We ran HSE06 on BaSrZnGe (Amm2, No. 38) and found that its aggregate shear-wave velocity V_S is 1.924 km/s and its elastic-constant Debye temperature T_D is 197.5 K. When Ba4Sn3GeO12 (P1, No. 1) is calculated with r2SCAN+D3(BJ)-ATM (remark: doubtful: it includes the strain energy of another functional's geometry), the mixing energy relative to BaGeO3 and BaSnO3 in the P212121 structure is 13.52 meV atom⁻¹. We ran r2SCAN on BeZn3Te4 (P-4m2, No. 115) (ε_biax = -1.2% in the (100) plane) and found that its calculated VBM–CBM gap is 2.15 eV. We ran vdW-DF-cx on lanthanum(II) bromide (R3m, No. 160) (ε_biax = +2.4% in the (0001) plane) and found that its frequency of the lowest Γ-point optical mode (negative values denote imaginary frequencies) is 93.35 cm⁻¹.